DFT results

Q: What does B3LYP-D4/C-PCM with 12 explicit outer waters give for the triply charged cation [Cr(C₂H₈N₂)(H₂O)₄]³⁺ in water (octahedral, quartet, ligand bound by 2 amine N; ligand, in any protonation state: ethylenediamine)?
A: The mean bond length from Cr to the ligand's amine N is 2.067 Å, the mean bond length from Cr to water is 2.014 Å, the number of hydrogen bonds donated to the outer waters is 10 and the number of hydrogen bonds accepted from the outer waters is 2.